Calculated properties

Hf2Zr2C3N [R-3m] by PBEsol -> a-axis length 3.265 angstrom, c-axis length 31.95 angstrom, calculated density 9.956 g/cm³, mean nearest-neighbour (NN) spacing 2.279 angstrom, shortest interatomic distance d_min 2.247 angstrom